Computed values

Task: estimate the RPBE//r²SCAN+rVV10 result for the reaction In* + 3 F* + 2 CH3OH(g) → In vacancy + InF(OCH3)2(g) + 2 HF(g) at a top In atom (originally bonded to 3 O and 3 F) on fluorinated bixbyite In<sub>2</sub>O<sub>3</sub>(111) with 3.4 F/nm² (1.78 nm² cell) (remark: r2SCAN+rVV10 missed its lab check on which materials etch).
Answer: overall reaction energy per atom removed 4.57 eV

Task: estimate the r²SCAN+rVV10//rev-vdW-DF2 result for the reaction Al(CH3CH(CH2)CH3)2(iPr-amd)* → Al(CH3CH(CH2)CH3)2* + iPr-amd* on Al-terminated NiAl(100) (iPr-amd: N,N'-diisopropylacetamidinate) (remark: the same calculation in rev-vdW-DF2 missed its lab check).
Answer: activation barrier from the adsorbed reactant 0.34 eV and energy of the transition state relative to the gas-phase reactant -1.94 eV

Q: What does r²SCAN+rVV10//rev-vdW-DF2 give for the reaction Si3H8* → SiH3SiH2* + SiH3* on Ru/Si-terminated CsCl-type RuSi(110) precovered with 6.2 CO per nm² (0.97 nm² cell) (remark: the same calculation in rev-vdW-DF2 missed its lab check on clean surfaces' barriers; the barrier may be too high, as the path starts above the reactants' lowest state; the saddle has no imaginary mode on a rigid slab; the surface itself rearranges; the clean surface was searched harder than the layer)?
A: The energy of the transition state less that on the clean surface, both relative to the gas is 2.51 eV.

Q: What does r²SCAN+rVV10 give for one CO molecule on suspended graphene containing a single-ring six-atom hole (in its physisorption well) (remark: the molecule can also react with the sheet)?
A: The O-C bond length in the molecule is 1.136 Å, the largest displacement of an atom of the sheet is 0.02 Å, the net spin moment is 0.00 μB, the size of the largest atomic moment that opposes the main one (in its PAW sphere) is 0.58 μB and the size of the largest atomic moment (in its PAW sphere) is 0.58 μB.

Task: estimate the r²SCAN+rVV10 result for polar o-Hf<sub>0.5</sub>Zr<sub>0.5</sub>O<sub>2</sub> co-doped with cation-site La (6.25%) and anion-site H (3.12%) (stress-free, one quasi-random Hf15Zr15La2O62H2 cell).
Answer: mean Bader charge of La 2.12 e, mean Bader charge of Hf 2.72 e, mean Bader charge of Zr 2.68 e, mean Bader charge of O -1.36 e and mean Bader charge of H -0.63 e

Task: estimate the DFT (PBEsol) result for W<sub>5</sub>Si<sub>3</sub> (I4/mcm, No. 140) (W5Si3-type structure, in shear on (110) along [1-11], other stresses relaxed).
Answer: true shear stress (at 1.4% shear strain) 1.98 GPa, true shear stress (at 3.5% shear strain) 4.91 GPa, true shear stress (at 7% shear strain) 9.49 GPa, true shear stress (at 10.5% shear strain) 13.4 GPa, true shear stress (at 14% shear strain) 16.1 GPa and true shear stress (at 17.5% shear strain) 17.6 GPa

Task: estimate the rev-vdW-DF2 result for Al(acac)(CH<sub>3</sub>) adsorbed on Al/Ru-terminated RuAl(110) (acac: acetylacetonate).
Answer: shortest bond from adsorbate Al to surface Ru 2.50 Å, shortest bond from adsorbate Al to surface Al 2.79 Å, shortest bond from adsorbate C to surface Ru 2.19 Å, shortest bond from adsorbate O to surface Al 1.96 Å, shortest bond from adsorbate C to surface Al 2.50 Å and shortest bond from adsorbate H to surface Ru 1.84 Å

Task: estimate the B3LYP-D4/C-PCM result for the first transition structure for solution-phase (water) acid hydrolysis of the Si–N linkage of SiF<sub>3</sub>–NHSiH<sub>3</sub>, a silicon nitride cluster model, with H<sub>3</sub>O⁺ (6 further explicit waters, etchant at 1 mol/L, associative path; at this point: Si-O forms).
Answer: Si-N distance (bond to the leaving group) 1.680 Å, magnitude of the imaginary frequency 137 cm-1, Si-O distance (forming bond) 2.305 Å and angle between the forming bond and the bond to the leaving group 84 degrees

Task: estimate the r²SCAN+rVV10 result for the band of the bend of OH bonded to Hf and Si (one mode per cell) at the reacting site after the step Si-O-H* + HfCl4 → Si-O-HfCl3* + HCl (earlier: SiCl4 binds at O-H and loses Cl as HCl, then H2O replaces the grafted group's Cl with OH, releasing HCl (three times)) on α-cristobalite SiO<sub>2</sub>(101) slab bearing 4.9 single silanols (≡Si-OH) per square nanometer of surface (1.6 nm² cell) (remark: not checked against measurements; the product may have lower forms).
Answer: infrared intensity (per cell, field normal to the surface) 180 km/mol

Q: What does HSE06 hybrid DFT give for the point defect Mn<sub>i</sub> in alpha-AlF<sub>3</sub> (R-3c, No. 167) (remark: a lower state may be missing; less sure for a partly filled d or f shell; a charge may not be stable; the carriers may be the host's own; the host's gap may be too narrow; the guest may have taken a host atom's site; this method missed its lab check)?
A: The transition level above valence band (+4/+3) is 0.12 eV and the transition level below conduction band (+4/+3) is 10.42 eV.

Q: What does HSE06 ΔSCF on r²SCAN+rVV10 geometries give for an N atom (in C4H12NSi; bonded to 2 C and Si, and to Hf of the surface) of the adsorbed product of the step SiH2(NEt2)2 → SiH2(NEt2)* + NEt2* on bare monoclinic-phase HfO<sub>2</sub> (-111) substrate (coverage 0.76 per nm²) (remark: its lab check passed, but had no case like this; the product may have lower forms)?
A: The core-level N 1s binding energy (from the vacuum level of the adsorbate-free surface, calibrated to one measured line) is 404.43 eV.

Task: estimate the PBEsol ΔSCF on r²SCAN+rVV10 geometries result for a surface Si atom (bonded to H and 3 Si; 2.9 Å below the adsorbate-free surface's top heavy atom) beside reacted HI (split into I (on Si) and H (on Si)) on Si(100)-(2×1):H,OH with one of each on every dimer and all OH along the same edge of the row (coverage 0.85 per nm²) (remark: its lab check passed, but had no case like this; the surface is metastable, as it has a lower form; other products may be lower).
Answer: core-level Si 2p3/2 binding energy (from the vacuum level of the adsorbate-free surface, calibrated to one measured line) 103.66 eV and core-level Si 2p3/2 binding-energy shift (relative to the substrate's own line) -0.05 eV